Calculated properties

Calculations on ScHfAl (space group P63/mmc) with r²SCAN yield a states at the Fermi level of 0.88 per eV per atom.
Calculations on Cu$_2$Sc$_5$Sb (space group I4/mcm, tetragonal) with r²SCAN yield a quadrupole coupling size (Sb) of 63.8 MHz and a highest NQR line (Sb) of 19.1 MHz.